Calculated properties

Ru₂Si (#62), freestanding nanowire (growth direction [010], diameter 0.61 nm), 9 atoms/cell, cell formula Ru₆Si₃, 300 K, I ∥ wire axis / r2SCAN (remark: not checked against measurements; magnetic here, unlike the bulk, perhaps spuriously; a lower magnetic state may have been missed) / ballistic conductance 2.09 G₀ / ballistic conductance per cross-sectional area 0.555 ×10¹⁵ S/m² / ratio to the bulk's ballistic conductance per area 0.736 / ratio to the bulk's conductivity (at the same constant relaxation time) 0.925 / share of the ballistic conductance in the majority spin channel 52 %
Al₃Ir (#194), freestanding nanowire (growth direction [21̄1̄0], diameter 0.85 nm), 16 atoms/cell, cell formula Al₁₂Ir₄, 300 K, I ∥ wire axis / PBEsol on rescaled r2SCAN geometries (remark: not checked against measurements; partly reconstructed from the ideal cut) / ballistic conductance 3.17 G₀ / ballistic conductance per cross-sectional area 0.429 ×10¹⁵ S/m² / ratio to the bulk's ballistic conductance per area 1.60 / ratio to the bulk's conductivity (at the same constant relaxation time) 1.84
Os₂Al₃ (#139), freestanding nanowire (growth direction [110], diameter 0.99 nm), 25 atoms/cell, cell formula Al₁₅Os₁₀, 300 K, I ∥ wire axis / r2SCAN (remark: not checked against measurements; partly reconstructed from the ideal cut; magnetic here, unlike the bulk, perhaps spuriously; functionals differ widely on its moments; another spin state competes) / ballistic conductance 3.00 G₀ / ballistic conductance per cross-sectional area 0.299 ×10¹⁵ S/m² / ratio to the bulk's ballistic conductance per area 0.535 / ratio to the bulk's conductivity (at the same constant relaxation time) 0.236 / share of the ballistic conductance in the majority spin channel 36 %
Pt2Al3 (P-3m1), free-standing 1.18 nm diameter [2-1-10] nanowire, 29 atoms per repeat, as Al17Pt12, 300 K, current along the wire / r2SCAN (remark: not checked against measurements; partly reconstructed from the ideal cut) / ballistic conductance 5.43 G₀ / ballistic conductance per cross-sectional area 0.383 ×10¹⁵ S/m² / ratio to the bulk's ballistic conductance per area 0.792 / ratio to the bulk's conductivity (at the same constant relaxation time) 0.382
hafnium nitride (HfN) (#225), freestanding nanowire (growth direction [100], diameter 0.44 nm), 6 atoms/cell, cell formula Hf₃N₃, 300 K, I ∥ wire axis / RPBE on rescaled r2SCAN geometries (remark: not checked against measurements; run without spin, though it may be magnetic) / ballistic conductance 1.40 G₀ / ballistic conductance per cross-sectional area 0.696 ×10¹⁵ S/m² / ratio to the bulk's ballistic conductance per area 0.668 / ratio to the bulk's conductivity (at the same constant relaxation time) 0.306
AuAl2 (Fm-3m), free-standing 0.57 nm diameter [110] nanowire, 6 atoms per repeat, as Al4Au2, 300 K, current along the wire / PBEsol + non-self-consistent spin-orbit coupling on rescaled r2SCAN geometries (remark: not checked against measurements; partly reconstructed from the ideal cut; run without spin, though it may be magnetic) / ballistic conductance (Fermi level shifted by -0.2 eV) 2.76 G₀ / ballistic conductance (Fermi level shifted by -0.1 eV) 1.93 G₀ / ballistic conductance (Fermi level shifted by +0.1 eV) 1.98 G₀ / ballistic conductance (Fermi level shifted by +0.2 eV) 2.66 G₀
Ru₂Al₃ (#139), freestanding nanowire (growth direction [100], diameter 0.63 nm), 7 atoms/cell, cell formula Al₄Ru₃, 300 K, I ∥ wire axis / RPBE on rescaled r2SCAN geometries (remark: not checked against measurements; its moments gain little, and may vanish with more k-points) / ballistic conductance (Fermi level shifted by -0.2 eV) 6.57 G₀ / ballistic conductance (Fermi level shifted by -0.1 eV) 5.21 G₀ / ballistic conductance (Fermi level shifted by +0.1 eV) 3.11 G₀ / ballistic conductance (Fermi level shifted by +0.2 eV) 3.00 G₀
ZrSi2 (Cmcm), free-standing 1.56 nm diameter [001] nanowire, 42 atoms per repeat, as Zr14Si28, 300 K, current along the wire / r2SCAN (remark: not checked against measurements; partly reconstructed from the ideal cut) / ballistic conductance (Fermi level shifted by -0.2 eV) 4.01 G₀ / ballistic conductance (Fermi level shifted by -0.1 eV) 6.45 G₀ / ballistic conductance (Fermi level shifted by +0.1 eV) 7.74 G₀ / ballistic conductance (Fermi level shifted by +0.2 eV) 4.90 G₀